{"compound": "gaseous CoBr(CO)", "system": "name: bromo(carbonyl)cobalt", "method": "ωB97M-V//ωB97X-D3(BJ)", "Co 3d character of the vertically ionized orbital [%]": 47, "Br 4p character of the vertically ionized orbital [%]": 41, "C 2p character of the vertically ionized orbital [%]": 5, "O 2p character of the vertically ionized orbital [%]": 4, "root-mean-square (RMS) radius of the orbital from which the electron is removed in vertical ionization [Å]": 1.8}
{"compound": "ion-pair production in the gas phase (e + TiOF₂ → TiOF⁺ + F⁻ + e)", "method": "B2GP-PLYP-D3(BJ)//ωB97X-D3(BJ)", "remark": "not checked against measurements", "thermodynamic threshold energy at 0 K [eV]": 10.69}
{"compound": "oxygen vacancy with incorporated nitrogen near the interface between amorphous Al₂O₃ and the amorphous InGaZnO₄ beneath it", "system": "at a depth of 1.5 Å in amorphous InGaZnO₄ from interface 1", "method": "r2SCAN", "remark": "one site in one model; the glass itself may hold the carrier; includes a wider rearrangement of the stack; the same calculation in HSE06 missed its lab check", "ε(+1/-1) − E_VBM, a-InGaZnO₄ [eV]": 1.04}
{"compound": "amorphous 5:1:6 indium-gallium-zinc oxide", "system": "O atom (neighbours Zn at 1.86 Å (which has 4 O), Zn at 1.89 Å (4 O), In at 2.05 Å (3 O); 3.53 Å from the defect) at an O vacancy (charge +1; the missing O was bonded to 2 In and 2 Zn; nearest metals In at 2.0 Å, Zn at 2.1 Å, In at 2.2 Å, Zn at 2.6 Å and Ga at 3.6 Å)", "method": "r2SCAN", "remark": "a learned potential made the glass; this form is never the stable one in HSE06", "site-projected s spin magnetisation (PAW sphere) [electrons]": 0.003, "p-projected spin density integrated over the atomic PAW sphere [electrons]": 0.049}
{"compound": "3C-silicon carbide", "space_group": "F4̄3m", "system": "N interstitial defect (Nᵢ), charge 0, 1 unpaired e⁻, defect conc. 1E20/cm³, temp. 300 K, BTE-RTA", "method": "HSE06 (partly with r²SCAN force constants) + T-matrix and Boltzmann transport", "remark": "the same calculation in r2SCAN missed its lab check; leaves out scattering by the defect's spin or reorientation; may not be converged in the phonon mesh; from a small supercell, whose images affect the defect strongly", "phonon frequency at 50% thermal conductivity accumulation [THz]": 2.6, "MFP at the 50% point of the phonon thermal conductivity accumulation function [nm]": 2100}
{"compound": "removal of one hydrogen atom from an isolated CoH₂F molecule to leave CoHF", "method": "B2GP-PLYP-D3(BJ)//ωB97X-D3(BJ)", "remark": "not checked against measurements; a ground state's spin is unsure; a species has a lower, rearranged form", "D_0 [eV]": 0.70}
{"compound": "first intermediate in the aqueous cleavage of the Ge-O bond of Ge(OH)3-OGe(OH)3 (a cluster model of GeO2) by H2O2 (keeping its O-O bond)", "system": "3 further explicit waters, etchant at 1 mol/L, associative path; at this point: adduct", "method": "ωB97M-V/SMD//B3LYP-D4", "Ge(central)–O(leaving) Wiberg index": 0.65, "central Ge atomic charge (IAO) [e]": 1.70, "IAO charge on the leaving O [e]": -0.94}
{"compound": "α-cristobalite SiO₂(101) at a hydroxyl coverage of 4.9 nm⁻² (one OH per silanol Si)", "system": "reaction O-H* + SiH3(NMe2) → O-SiH3* + HNMe2 (first ligand exchange), 1.63 nm² supercell", "method": "HSE06-D3(BJ)//r²SCAN+rVV10", "slab LUMO energy relative to vacuum after the reaction step (any gaseous product removed) [eV]": -1.29}
{"compound": "Si(100)-(2×1), with one H on each dimer atom", "system": "C atom (in C8H11O2Si; bonded to 3 H and O; one of 2 alike) of the adsorbed product of the step Si-H* + SiPh(OMe)3 → Si-SiPh(OMe)2* + MeOH, coverage 0.85 per nm²", "method": "HSE06 ΔSCF on r²SCAN+rVV10 geometries", "remark": "not checked against measurements; the product may have lower forms", "core-level C 1s binding-energy shift (relative to C bonded to 3 H and O in gaseous SiPh(OMe)3) [eV]": -0.99}
{"compound": "Be + Lu system (two neutral atoms in free space)", "system": "lowest electronic state found, relative to the separated-atom limit", "method": "scalar-relativistic PBE0", "remark": "not checked against measurements", "interatomic potential at 1 Å [eV]": 38.93, "interatomic potential at 1.1 Å [eV]": 25.26, "interatomic potential at 1.2 Å [eV]": 16.84, "interatomic potential at 1.3 Å [eV]": 11.62, "interatomic potential at 1.4 Å [eV]": 8.291, "interatomic potential at 1.5 Å [eV]": 6.077}
{"compound": "Ru(0001), with a quarter layer of O in hcp hollows (2×2)", "system": "C atom (in C4H12N2Si; bonded to 3 H and N; C-N 1.48 Å; one of 2 alike) of reacted SiH2(NMe2)2 (split into C4H12N2Si (on O and Ru) and 2 × H (on Ru)), coverage 0.99 per nm²", "method": "r²SCAN+rVV10", "remark": "other products may be lower", "shortest C–H bond [Å]": 1.09, "maximum bond distance r_max(C–H) [Å]": 1.10, "z − z(top heavy atom of the adsorbate-free surface) [Å]": 1.7}
{"compound": "full-Heusler Ni₂TiSn", "system": "cell and coordinates from the r²SCAN meta-GGA", "method": "LAK + Boltzmann transport with a constant mean free path", "remark": "the same calculation in r2SCAN missed its lab check; the lattice has imaginary phonons at 295 K in one or more functionals", "apparent carrier conc. n_Hall at 295 K (from magnitude of avg. RH) [×10²² cm⁻³]": 2.00, "μH/λ at 295 K (mean free path λ in nm) [cm²/(V s)]": 2.35}
{"compound": "SiHI₂* → SiI₂* + H* on the Si-terminated NbSi₂(101̄2) surface", "method": "harmonic transition-state theory on optB88-vdW//rev-vdW-DF2", "remark": "the same calculation in rev-vdW-DF2 missed its lab check on barriers", "log10 of the forward rate coefficient in s⁻¹ at 200 °C": 10.4, "log10 of the forward rate coefficient in s⁻¹ at 300 °C": 10.8, "log10 of the forward rate coefficient in s⁻¹ at 400 °C": 11.1}
{"compound": "gas-phase dissociation styrene → C8H7 (SMILES [CH]=Cc1ccccc1) + H", "method": "ωB97M-V//ωB97X-D3(BJ)", "remark": "not checked against measurements", "D_0 [eV]": 4.73}
{"compound": "HMe-amd adsorbed on Co/Si-terminated CoSi(100)", "system": "HMe-amd: N,N'-dimethylacetamidine", "method": "optB88-vdW//rev-vdW-DF2", "remark": "the same calculation in rev-vdW-DF2 missed its lab check", "chemisorption or physisorption energy (negative if bound) [eV]": -1.91, "reaction energy to form it from the gases CH₄, NH₃ and H₂ [eV]": 2.58}
{"compound": "Au6 cluster adsorbed on the bare TiN(111) surface with Ti termination", "system": "lowest-energy 2D structure, lying flat", "method": "PBEsol", "remark": "the slab's magnetism may be an artefact", "minimum Au–Au distance within the cluster [Å]": 2.93, "shortest bond length to surface Ti [Å]": 2.64, "sum of the Bader charges of the cluster atoms [e]": -4.35, "net Hirshfeld spin moment of the cluster [μB]": 0.0, "E_adh, frozen free-cluster reference (positive = bound) [eV]": 16.73}